Compound & Symmetry & Theory & Energy offset between the first and second valence bands [eV] \\
\hline
RbLiSiH6 & P312 & r2SCAN meta-GGA & 0.54 \\
NdOF & Pnma, no. 62 & r2SCAN meta-GGA & 0.05 \\
TlSeO$_{3}$ & P2$_{1}$/c, no. 14 & r2SCAN meta-GGA & 0.36 \\
In$_{2}$TeS$_{4}$ & I4/m, no. 87 & r²SCAN+rVV10 & 0.36 \\
C$_{3}$H$_{4}$N$_{6}$O$_{2}$ & P2$_{1}$/c, no. 14 & r²SCAN+rVV10 & 0.00 \\
CrW$_{2}$TeO$_{12}$ & P1, no. 1 & r2SCAN meta-GGA & 0.04 \\
Rb$_{2}$KAsF$_{6}$ & Fm-3m, no. 225 & r2SCAN meta-GGA & 2.91 \\
ordered Hg$_{0.5}$Zn$_{0.5}$S & Pmn2$_{1}$, no. 31 & r2SCAN meta-GGA & 0.20 \\
Bi$_{2}$InO$_{4}$F & C2/m, no. 12 & r2SCAN meta-GGA & 0.35 \\
La$_{3}$BiO$_{4}$Br$_{4}$ & Pmm2, no. 25 & r²SCAN+rVV10 & 0.04 \\
FrAsTeO$_{6}$ & P312, no. 149 & r2SCAN meta-GGA & 0.06 \\
C$_{5}$H$_{11}$N & P2$_{1}$/c, no. 14 & r²SCAN+rVV10 & 0.00 \\